DFT results

Formula & Space group & Method & Remark & Highest-frequency Γ mode without LO–TO splitting [cm-1] \\
\hline
ordered Ba$_{0.5}$Ca$_{0.5}$Au & Fm$\bar{3}$m, #225 & PET-MAD-S 1.6 (machine-learned potential) & without LO-TO splitting & 143 \\
digallium pentatelluride (Ga$_{2}$Te$_{5}$) & Cmc2$_{1}$, #36 & SevenNet-l3i5+D3(BJ) (machine-learned potential) & without LO-TO splitting & 232 \\